Q: What does DFT-r2SCAN give for Mg2Sn (magnesium stannide) [#62]?
A: The unscreened plasma energy of free electrons is 3.15 eV, the least unscreened plasma energy over polarisations is 2.77 eV, the lowest plasmon is 0.71 eV, the width of clear window above plasmon is 0.00 eV, the sunlight absorbed by an opaque piece is 44 % and the daylight through a 10 nm film is 10 %.

Task: estimate the DFT-r2SCAN result for ZrSe2 (zirconium diselenide) [#11].
Answer: elastic constant (C46) 11.7 GPa